DFT results

a regular Si-O bond near the interface of amorphous SiO2 on amorphous InGaZnO4 (model 2), 2.1 Å into the amorphous SiO2 from interface 1, total charge 0, reaction: Si-O + a free H atom → Si• + H-O; r²SCAN (remark: one path at one site in one model; an end point may not be fully relaxed; the path dips below its end; not checked against measurements); energy of the final state relative to the neutral site alone and a free H atom: 0.36 eV